Pd6Al5(001) slab (space group Immm), 6.4 Å film
functional: HISS
remark: doubtful
average DOS within approximately ±0.2 eV of the Fermi level: 0.317 states/eV per atom

Pb5S3Se2 (space group C2/m), Br substituting for S (site 1 of 2), 1 in 9
functional: r²SCAN
theoretical maximum gap around the Fermi energy: 0.482 eV
theoretical energy gap between occupied and unoccupied states: 0.000 eV

Mn2Al5Cd7 (space group C2)
functional: PET-OMat-S (machine-learned potential)
remark: doubtful: the cell and its end members may not have kept one structure
enthalpy of mixing ΔH_mix from the Cmcm end members MnAl6 and MnCd6: 128.7 meV/atom

NiAs-type AlP (space group P63/mmc), Sb substituting for Al, 1 in 18
functional: HSE06
average DOS within approximately ±0.4 eV of the Fermi level: 0.077 states/eV per atom

PbBi3Fe3TiO12 (space group P1), neutral oxygen-site vacancy (site 10 of 12), 40-atom cell
functional: r²SCAN
remark: not the ground state; doubtful: the result may have an error that comes from the set-up or the analysis
average outward relaxation of the first-neighbor shell around the defect: 0.130 Å

dinickel boride (space group Pnma)
functional: r2SCAN+rVV10
average DOS within approximately ±0.4 eV of the Fermi level: 0.572 states/eV per atom

tetragonal yttrium dicarbide (space group I4/mmm)
functional: WC
average DOS within approximately ±0.4 eV of the Fermi level: 0.256 states/eV per atom

manganese(II) nitride (space group R-3c)
functional: PET-OMat-S (machine-learned potential)
bulk modulus K: 155 GPa

La2PtPd2(010) slab (space group Immm), 13.3 Å film
functional: r²SCAN
theoretical VBM–CBM gap: 0.00 eV

Mg2ScPd2(10-10) slab (space group P-3m1), 11.7 Å film
functional: r2SCAN+SOC
average DOS within approximately ±0.2 eV of the Fermi level: 0.453 states/eV per atom

CsV2S2O (space group P4/mmm)
functional: HSE12s
maximum local spin moment: 1.916 μ_B

Hf8InGaAl2N4 (space group Imm2)
functional: PBEsol
volume: 15.5 Å³ per atom

Rb2InBiBr5Cl (space group P1)
functional: HSE06
enthalpy of mixing ΔH_mix from the R3 end members Rb2InBiCl6 and Rb2InBiBr6: 0.387 meV/atom

ScAg3Zn8 (space group P3m1)
functional: r2SCAN+SOC
remark: doubtful: it includes the strain energy of another functional's geometry
enthalpy of mixing ΔH_mix from the P63/mmc end members ScZn2 and AgZn2: -13.97 meV/atom

Mg4Cd4S2AsTe5 (space group C2), far pair
functional: BEEF-vdW
remark: doubtful: it includes the strain energy of another functional's geometry
E_int of the pair (< 0 for attraction): -0.016 eV

Ti2CoGa3(10-10) slab (space group P6_3/mmc), 4.3 Å film
functional: HISS
remark: doubtful: it includes the strain energy of another functional's geometry
surface formation energy: 1.57 J/m²